Simulation summary

| Formula | Space group | Method | Result | experimental value |
|---|---|---|---|---|
| AuPdSrAsSb | P4/nmm | DFT-r2SCAN | crystallographic density Dx 8.514 g/cm3; average nearest-neighbour interatomic distance 2.821 Å; unit-cell parameter a 4.677 Å; lattice parameter c 10.48 Å; mean distance d_avg of the 5 nearest atoms from the Au site 2.652 Å | - |
| In2Ni3Co | Cm | DFT-PBEsol | crystallographic density Dx 9.514 g/cm3; average nearest-neighbour interatomic distance 2.518 Å; unit-cell parameter a 11.58 Å; lattice parameter b 3.744 Å; lattice parameter c 7.485 Å; angle β between the conventional lattice vectors a and c 91.64 deg | - |
| PtAu2InBi | P3m1 | DFT-r2SCAN | crystallographic density Dx 12.32 g/cm3; average nearest-neighbour interatomic distance 2.723 Å; unit-cell parameter a 4.510 Å; lattice parameter c 13.97 Å; mean first-shell distance at the Pt site 2.870 Å | - |
| C10H10F2CdN6O2 | P-1 | rVV10 | crystallographic density Dx 2.213 g/cm3; average nearest-neighbour interatomic distance 1.260 Å; unit-cell parameter a 3.508 Å; lattice parameter b 6.181 Å; lattice parameter c 13.91 Å; mean distance d_avg of the 6 nearest atoms from the F site 2.500 Å | - |
| TaTl2Cl2Br4 | C2/m | DFT-r2SCAN | crystallographic density Dx 5.985 g/cm3; average nearest-neighbour interatomic distance 2.686 Å; unit-cell parameter a 12.09 Å; lattice parameter b 7.517 Å; lattice parameter c 7.641 Å; angle β between the conventional lattice vectors a and c 128.5 deg | - |
| RuNiLaSi2 | P4/nmm | DFT-r2SCAN | crystallographic density Dx 6.986 g/cm3; average nearest-neighbour interatomic distance 2.537 Å; unit-cell parameter a 4.177 Å; lattice parameter c 9.666 Å; mean first-shell distance at the Si site 2.400 Å | - |
| TiCr6Ge6 | P6/mmm | DFT-r2SCAN | crystallographic density Dx 7.529 g/cm3; average nearest-neighbour interatomic distance 2.530 Å; unit-cell parameter a 4.970 Å; lattice parameter c 8.205 Å; mean distance d_avg of the 20 nearest atoms from the Ti site 3.065 Å | - |
| RhUSi5 | P4/mmm | DFT-PBEsol | crystallographic density Dx 7.353 g/cm3; average nearest-neighbour interatomic distance 2.552 Å; unit-cell parameter a 3.996 Å; lattice parameter c 6.807 Å; mean first-shell distance at the Si site 2.770 Å | - |
| Hf | Im-3m | DFT-PBEsol | crystallographic density Dx 13.97 g/cm3; average nearest-neighbour interatomic distance 3.020 Å; unit-cell parameter a 3.487 Å; mean distance d_avg of the 8 nearest atoms from the Hf site 3.020 Å | density 12.61 g/cm³ (bcc, 2273 K), a = 3.61 Å (β, bcc, above 1743 C) |
| Al5N2P2As | I-4m2 | DFT-r2SCAN | crystallographic density Dx 3.089 g/cm3; average nearest-neighbour interatomic distance 2.135 Å; unit-cell parameter a 3.598 Å; lattice parameter c 24.90 Å; mean distance d_avg of the 4 nearest atoms from the As site 2.365 Å | - |
| SbAl4PAs4 | R3m | DFT-r2SCAN | crystallographic density Dx 3.842 g/cm3; average nearest-neighbour interatomic distance 2.463 Å; unit-cell parameter a 3.993 Å; lattice parameter c 52.63 Å; mean distance d_avg of the 4 nearest atoms from the Sb site 2.823 Å | - |
| MoSnTi2S8 | Pmm2 | r2SCAN+rVV10 | crystallographic density Dx 3.887 g/cm3; average nearest-neighbour interatomic distance 2.449 Å; unit-cell parameter a 3.351 Å; lattice parameter b 12.10 Å; lattice parameter c 5.974 Å; mean distance d_avg of the 6 nearest atoms from the Sn site 2.590 Å | - |
| Mn2TaNbO8 | P2 | DFT-PBEsol | crystallographic density Dx 6.609 g/cm3; average nearest-neighbour interatomic distance 1.907 Å; unit-cell parameter a 4.591 Å; lattice parameter b 5.492 Å; lattice parameter c 5.108 Å; angle β between the conventional lattice vectors a and c 93.40 deg | - |
| LuCaLiF6 | P3 | DFT-PBEsol | crystallographic density Dx 5.586 g/cm3; average nearest-neighbour interatomic distance 2.168 Å; unit-cell parameter a 5.706 Å; lattice parameter c 3.542 Å; mean distance d_avg of the 6 nearest atoms from the Li site 2.148 Å | - |
| GaPtHf4 | I422 | DFT-r2SCAN | crystallographic density Dx 13.89 g/cm3; average nearest-neighbour interatomic distance 2.777 Å; unit-cell parameter a 6.623 Å; lattice parameter c 5.334 Å; mean distance d_avg of the 15 nearest atoms from the Hf site 3.220 Å | - |
| Li3SO4F | P-43m | DFT-r2SCAN | crystallographic density Dx 2.525 g/cm3; average nearest-neighbour interatomic distance 1.778 Å; unit-cell parameter a 4.471 Å; mean distance d_avg of the 6 nearest atoms from the Li site 2.169 Å | - |